When SrCuSeF [P4/nmm] is calculated with PET-OMAD-S (machine-learned potential) (remark: without LO-TO splitting), the highest-frequency Γ mode without LO–TO splitting is 296 1/cm. We ran HSE06+D3(BJ) on rhombohedral ZrSSe [No. 166] and found that its calculated minimum direct energy gap is 1.946 eV.